Computed values

A (01-11)-oriented surface of B2O3-I was studied in r2SCAN, where its surface energy equals 0.38 J/m2. Experiment gives B2O3 (phase not stated) a mean surface energy of 0.096 J/m² (solid). Within r2SCAN, a (21-30)-oriented surface of Hf9W4Se (P6_3/mmc, no. 194) is found to have a work function of 3.36 eV. Within r2SCANh, Sr6Y2Al4O15 (C2) is found to have an energy of formation of -3.36 eV/atom. Within r2SCAN, X1-Lu2SiO5 is found to have a density of 7.83 g/cm³, an energy above competing phases of 18 meV/atom and a cohesive energy of 7.04 eV/atom. Experimentally, Lu2SiO5 (C2/c) has a density of 7.4 g/cm³ (298 K, Ce-activated). SrN2 (I4/mmm) (gap: HSE06, wavelength: 365, period: 100, width: 30, height: 150) was studied in r2SCAN, with independent particles, where its film's refractive index n at 365 nm equals 0.46 and its film's extinction coefficient k at 365 nm equals 0.46. LiPF6·3H2O (P6_3mc, no. 186) was studied in HSE06, where its calculated band gap equals 7.98 eV. SrZnPF (P4/nmm, no. 129) was studied in HSE06, where its complexity factor of the electrons in HSE06 equals 1.7, its electron mass in HSE06, in the lightest direction equals 0.19 mₑ, its electron mass in HSE06, in the heaviest direction equals 1.89 mₑ, its least vertical distance from the electrons' band to the next, near its edge, in HSE06 equals 0.57 eV, its assured complexity factor of the electrons in HSE06 equals 1.7 and its assured density-of-states mass of the electrons in HSE06 equals 0.39 mₑ. Within r2SCAN+U+rVV10, for one domain at 0 K, Fe7Ti5O18 (P1, no. 1) is found to have a size of the longitudinal piezoelectric coefficient d along c of 1.7 pC/N. Within r2SCAN, a (332)-oriented surface of Nb4NiSi (P4/mcc, no. 124) (nonmagnetic calculation) is found to have a surface energy of 2.58 J/m2. Within r2SCAN+rVV10, Ba2La3NdCu2O10 (Amm2, no. 38) is found to have a bulk modulus of 130 GPa. Ho3VO6 (R-3, no. 148) was studied in r2SCAN, where its volume equals 13.3 Å³/atom. Pr2NiSn6 (Amm2, no. 38) was studied in r2SCAN (remark: 4f moments left out), where its net moment equals 0.00 μB/atom. Within DD-r2SCANH with spin-orbit coupling, Li3Nb3TeO12 (R3) is found to have an excess of the least direct gap over the band gap by DD-r2SCANH of 0.10 eV. Within HSE06 with spin-orbit coupling, AgZnGaTe3 (C2221) is found to have a calculated band gap of 1.19 eV. Zn3Ni3Sb4O16 (P21/c) was studied in r2SCAN+U (remark: the magnetic order is undecided), where its largest atomic moment equals 1.67 μB, its magnetisation equals 0.08 T and its lead of parallel spins over the best other order equals -15 meV per magnetic atom. MgInGaS4 (I-4) was studied in r2SCAN+rVV10, where its volume equals 23.1 Å³/atom. Within r2SCAN, from the optical spectrum, Sc3AsTe2 (C2/m, no. 12) is found to have a plasma energy of the free electrons of 3.22 eV. Sr2Co(SeO3)3 (P-1, no. 2) was studied in r2SCAN+U, where its shear modulus equals 24 GPa and its Young's modulus equals 61 GPa. Rb2WO4 (Pnma, no. 62) was studied in r2SCANh, of the electrons alone, at long wavelengths, where its birefringence equals 0.019 and its refractive index equals 1.576. Within r2SCAN+rVV10, Sr4GeI4 (C2/m, no. 12) is found to have a volume of 40.1 Å³/atom. Within r2SCAN, a (103)-oriented surface of Hf4ZrC4 (P-1, no. 2) is found to have a work function of 3.48 eV. MgHg2Se3 (Imm2, no. 44) was studied in r2SCAN+rVV10, where its volume equals 27.9 Å³/atom. La3Si6N11 (P4bm, no. 100) was studied in HSE06, where its static permittivity equals 13.4. Within HSEsol, Mg5Te4S (I-4m2) is found to have a calculated least direct gap of 2.99 eV, a calculated band gap with spin-orbit coupling of 2.70 eV, a density of 3.61 g/cm³ and an energy above competing phases of 39 meV/atom. n = 2 Ruddlesden–Popper Sr3Ti2O7 was studied in HSE06, on the structure from r2SCAN, of the electrons alone, at long wavelengths, where its refractive index in HSE06 equals 2.123 and its birefringence in HSE06 equals 0.026. beta-Mg3As2 (P-3m1, no. 164) (temperature: 300) was studied in HSE06, where its lattice thermal conductivity in its best direction at 300 K by the Boltzmann equation in HSE06 equals 2.10 W/(m K), its mean lattice thermal conductivity with one isotope of each element at 300 K by the Boltzmann equation in HSE06 equals 1.94 W/(m K), its share of the heat-carrying phonons' scattering that is by four-phonon collisions at 300 K by the Boltzmann equation in HSE06 equals 14.3 %, its free path beyond which half of the heat is carried at 300 K by the Boltzmann equation in HSE06 equals 8.1 nm, its lattice thermal conductivity along a at 300 K by the Boltzmann equation in HSE06 equals 1.83 W/(m K) and its lattice thermal conductivity along b at 300 K by the Boltzmann equation in HSE06 equals 1.83 W/(m K). Within r2SCAN, Ba6CuAg (P-31c) is found to have a phonon-limited resistivity at 300 K of 165.4 μΩ cm. Within r2SCAN, Zr3In (P6_3/mmc, no. 194) is found to have an energy of formation of -0.27 eV/atom. Within Boltzmann equation in r2SCAN, Mg3GeN3 (R-3, no. 148) is found to have a share of the lattice thermal conductivity that is tunnelling between modes at 300 K by the Boltzmann equation in r2SCAN of 10.64 %, a ratio of the best direction's lattice thermal conductivity to the worst's at 300 K by the Boltzmann equation in r2SCAN of 1.17, a lattice thermal conductivity in its worst direction at 300 K by the Boltzmann equation in r2SCAN of 5.01 W/(m K), a mean width of the phonons, as a share of their frequency, at 300 K by the Boltzmann equation in r2SCAN of 3.13 % and a mean lattice thermal conductivity in r2SCAN at 300 K of 5.59 W/(m K). Within r2SCAN, a (100)-oriented surface of La3BiTe2 (Cmmm, no. 65) is found to have a work function of 2.88 eV. Within HSE06, zinc-blende BeSe (F-43m, no. 216) is found to have a calculated least direct gap of 5.43 eV, a density of 4.28 g/cm³ and an energy above competing phases of -939 meV/atom. In experiments on it, the smallest direct gap is 5.5 eV (zincblende, direct gap at zone centre) and the density is 4.315 g/cm³ (sphalerite). Within the Boltzmann equation for a metal (on r2SCAN's electron-phonon coupling, with PBEsol's spin-orbit correction), W2AlB2 (P4/mbm) is found to have a mean free path of electrons at 300 K in r2SCAN, with any correction for spin-orbit coupling of 8.6 nm, a phonon-limited resistivity at 300 K in r2SCAN, with any correction for spin-orbit coupling of 16.41 μΩ cm, a resistivity at 300 K of a square wire 8 nm wide in r2SCAN, with any correction for spin-orbit coupling of 19.0 μΩ cm, a Drude lifetime of the electrons at 300 K of 14.8 fs, a ratio of the highest to the lowest resistivity by direction in r2SCAN, with any correction for spin-orbit coupling of 2.49 and a phonon-limited resistivity at 300 K along the best direction in r2SCAN, with any correction for spin-orbit coupling of 9.86 μΩ cm.